Calculated properties

Crystal & Space group & Functional & Lowest Γ-point phonon frequency excluding acoustic modes (imaginary reported as negative) [1/cm] \\
\hline
tetragonal intermetallic ZrAuGa$_2$ & P4/mmm & HSE06 & 63.52 \\